DFT results

When the initial uptake of Hf(NO3)4 after the inhibitor (dimethylamino)trimethylsilane (100 Pa; a full layer wherever it stays) on bare W(110) versus amorphous Si3N4 with 4.3 NH2 and 4.3 NH per nm² (precursor gas at 10 Pa) is calculated with transition-state theory on rev-vdW-DF2//r2SCAN+rVV10 (no better than guessing on published processes) (remark: this method missed its lab check on sticking probabilities; first steps on ideal surfaces, not a film's selectivity; one patch of a glass that a learned potential made; the slab has a lower form; this approach missed its lab check on selectivity; uptake on Si3N4 may be too high; uptake on W(110) may be too high), the log10 of the uptake rate on W(110) over that on Si3N4 (250 °C) is 2.7 and the log10 of the uptake rate on W(110) over that on Si3N4 (350 °C) is 3.4.